Hg2BeSeTe2 in I-4m2 by rSCAN (remark: doubtful: the gap is so narrow that the bands may be inverted) → hole mass (harmonic mean over directions) 0.089 m_e
SbPO5 in C2/c, +3.6% shear strain between [010] and [100] by optB88-vdW (remark: doubtful) → hole mass (harmonic mean over directions) 4.061 m_e
Cd2GeO6Sn in #146 by PBE (remark: doubtful) → hole mass (harmonic mean over directions) 2.653 m_e
O8SiSn3 in #71, +1.5% biaxial strain in the (001) plane by revPBE → hole mass (harmonic mean over directions) 1.484 m_e
Ga7AlN8 in Cm, -1.5% uniaxial strain along [010], other dimensions held by PBE → hole mass (harmonic mean over directions) 0.474 m_e, energy relative to the unstrained cell 2.836 meV/atom, uniaxial stress, positive in tension -5.100 GPa
Cd3F2Br2Cl2 in Fmmm, -0.5% uniaxial strain along [001] by PBE (remark: doubtful) → hole mass (harmonic mean over directions) 2.977 m_e
Cs2CaH2Cl2 in P4/mmm by PBE+D3(BJ) → hole mass (harmonic mean over directions) 3.362 m_e
alpha-Si3N4 in P31c, -1.2% uniaxial strain along [0001] by GFN1-xTB (tight binding) (remark: doubtful) → hole mass (harmonic mean over directions) 2.596 m_e
BaSnHf2O6 (barium tin hafnium oxide) in #25 by RPBE (remark: doubtful) → hole mass (harmonic mean over directions) 2.346 m_e
WMo3Se5Te3 in P3m1 by LDA → hole mass (harmonic mean over directions) 1.183 m_e
NaLiMn2O4 in P2, -3% uniaxial strain along [001] by PBEsol → hole mass (harmonic mean over directions) 0.929 m_e, largest spin moment on one atom 2.978 μB, energy relative to the unstrained cell 5.418 meV/atom, uniaxial stress, positive in tension -5.953 GPa
Mg2CdZn2O5 (magnesium cadmium zinc oxide) in #160, +1.5% uniaxial strain along [0001] by r²SCAN → hole mass (harmonic mean over directions) 0.905 m_e, energy relative to the unstrained cell 1.636 meV/atom, uniaxial stress, positive in tension 2.870 GPa
Ca4PdO6 in R-3c by LAK (remark: doubtful) → hole mass (harmonic mean over directions) 2.105 m_e
Ga3InS2Se2 in #156, at 3 GPa by optB86b-vdW → hole mass (harmonic mean over directions) 0.259 m_e
bismuth antimonate in #65 by r²SCAN+SOC → hole mass (harmonic mean over directions) 0.696 m_e
MnGa2O4 in Fd-3m by PBEsol (remark: doubtful) → hole mass (harmonic mean over directions) 3.637 m_e
TaNbO5 (tantalum niobium oxide) in #6, -2.25% uniaxial strain along [100] by PBE (remark: doubtful) → hole mass (harmonic mean over directions) 2.227 m_e
La4Y2O9 (lanthanum yttrium oxide) in #12, -2.25% biaxial strain in the (100) plane, other dimensions held by RPBE → hole mass (harmonic mean over directions) 1.624 m_e
indium telluride chloride in #186 by PW91 → hole mass (harmonic mean over directions) 0.370 m_e
Al3PAs2 in P3m1 by PBE+D3(BJ) → hole mass (harmonic mean over directions) 0.276 m_e, shear modulus (Hill average) 43.67 GPa, Young's modulus (Hill average) 110.2 GPa, elastic constant C11 143.9 GPa, elastic constant C12 48.20 GPa
Al2B2GaN5 in #160, on the lattice of InAl2B2N5 by LDA → hole mass (harmonic mean over directions) 0.683 m_e
Mo4S3Se4Te in #8, +1.6% uniaxial strain along [010], other dimensions held by PBE+D3(BJ) → hole mass (harmonic mean over directions) 0.931 m_e, energy relative to the unstrained cell 2.667 meV/atom, uniaxial stress, positive in tension 2.893 GPa
Ga3AlO6 in Cm by PBE → hole mass (harmonic mean over directions) 3.382 m_e
ZnSnO2 in P4mm by GLLB-SC (remark: doubtful) → hole mass (harmonic mean over directions) 1.903 m_e
S3Se5W4 in #156, +2% biaxial strain in the (0001) plane by GFN1-xTB (tight binding) → hole mass (harmonic mean over directions) 0.642 m_e, energy relative to the unstrained cell 9.355 meV/atom, mean in-plane stress, positive in tension 4.016 GPa
hexagonal boron nitride, +1.6% uniaxial strain along [1-100] by LDA (remark: doubtful) → hole mass (harmonic mean over directions) 0.942 m_e
K5AgS3 (potassium silver sulfide) in #189 by r²SCAN (remark: doubtful) → hole mass (harmonic mean over directions) 4.107 m_e
CdZn5Te6 (cadmium zinc telluride) in #21 by LDA → hole mass (harmonic mean over directions) 0.231 m_e, shear modulus (Hill average) 28.47 GPa, Young's modulus (Hill average) 73.62 GPa, Poisson's ratio (Hill average) 0.293, longitudinal speed of sound in a polycrystal 3.825 km/s
YSc4GaN6 in Cm by r²SCAN → hole mass (harmonic mean over directions) 0.404 m_e
dimagnesium silicate in #227, -3% biaxial strain in the (001) plane, other dimensions held by PBEsol (remark: doubtful) → hole mass (harmonic mean over directions) 2.090 m_e
ScGa2Al2N5 (scandium gallium aluminum nitride) in #160 by LDA → hole mass (harmonic mean over directions) 0.707 m_e
HfNiSi in F-43m, +3% biaxial strain in the (001) plane by r²SCAN → hole mass (harmonic mean over directions) 0.513 m_e